PET-MAD-S 1.6 (machine-learned potential) predicts that the (11-20) surface of Al3SbAs2 (P3m1) (8.3 Å film) has a surface formation energy of 0.71 J/m2.

PET-MAD-S 1.6+D3(BJ) (machine-learned potential) predicts that Cs<sub>2</sub>FI (P4/mbm) has a formation enthalpy of -2.38 eV atom⁻¹.